Simulation summary

HSE06 (partly with r2SCAN force constants) + T-matrix and Boltzmann transport gives a Cu interstitial defect in wurtzite zinc(II) oxide (P6_3mc) ([defect] = 1×10²⁰ cm⁻³, q = +1, ignoring scattering from mobile carriers) (remark: the same calculation in r2SCAN missed its lab check on dopants that give free carriers; the defect's scattering is probably a little low; the longest shear waves are probably too slow) a defect contribution to the mean phonon scattering rate at 0.5 THz of 0.046 ns⁻¹ and a defect contribution to the mean phonon scattering rate at 1 THz of 0.52 ns⁻¹. CCSD(T)//ωB97X-D3(BJ) gives the gas-phase dissociative electron attachment e⁻ + TeCl(NEtMe) → Te(NEtMe) + Cl⁻ (remark: not checked against measurements) a thermochemical onset at 0 K of -0.79 eV. scalar-relativistic r2SCAN gives an isolated neutral Si–Nb atom pair (in the lowest electronic state located) a HOMO eigenvalue at an interatomic distance of 1.8 Å of -4.38 eV and a HOMO eigenvalue at an interatomic distance of 2 Å of -4.56 eV. RPBE//r2SCAN+rVV10 predicts that the reaction H* + H* → H2(g) (recombinative desorption) at neighbouring atoms of two dimers in one row (Ge-H and Ge-H) on otherwise clean Ge(001)-2×1 with one Sn atom at the other end of the first atom's dimer (surface supercell of 2.56 nm²) (remark: not checked against measurements) has a ΔE_rxn (separated products) of 0.51 eV, a surface reaction energy excluding product desorption of 0.54 eV and a desorption energy E_des (gaseous product) of -0.03 eV. rev-vdW-DF2//r2SCAN+rVV10 gives GeBr4 adsorbed on hydroxylated α-Al2O3(0001), with 15.3 bridging OH per nm² (coverage 0.73 per nm², intact) (remark: not checked against measurements) an adsorption energy E_ads (negative = exothermic) of -0.48 eV. r2SCAN-D4//ωB97X-D3(BJ) gives the gas-phase dissociation GeCpMe3 → GeMe3 + Cp (remark: not checked against measurements) a bond dissociation energy (BDE) at 0 K of 2.57 eV. r2SCAN+rVV10 gives isolated In atom on substrate-free 1T-ZrS2 single layer with a cross-layer S vacancy pair on nearest-neighbour top and bottom sites (remark: this method missed its lab check; the empty opening is metastable) an Eb at the lowest-energy site, relative to the free atom (positive = bound) of 2.31 eV, an ETS (through-sheet penetration, free atom = 0) of -0.91 eV, a ΔE at the most stable site vs. bulk In of 0.34 eV, an energy at the through-sheet saddle point with respect to bulk indium of 1.73 eV, a relative energy of the deepest site (zero: adatom on pristine sheet) of 0.17 eV and an energy of the penetration transition state referenced to the adatom on the pristine sheet of 1.57 eV. r2SCAN predicts that an O atom (bonded to 2 In and 1 Ga; 3.57 Å from the defect) at interstitial H (charge +1; as a hydroxyl; nearest metals In at 2.5 Å, In at 2.6 Å, In at 2.7 Å, Zn at 2.9 Å and Ga at 3.2 Å) in a-InGaZnO4 (low density, 4.75 g/cc) (remark: not checked against measurements; a learned potential made the glass; without the cell's charged background, about 0.2 eV higher per unit of positive charge; with the core hole its sign may differ) has an O 1s XPS binding energy shift (initial-state approximation) referenced to the mean of all O sites in the defect-free film of 0.45 eV and an initial-state O 1s core-level shift (CLS) from the same atom's binding energy in the pristine structure of 0.28 eV.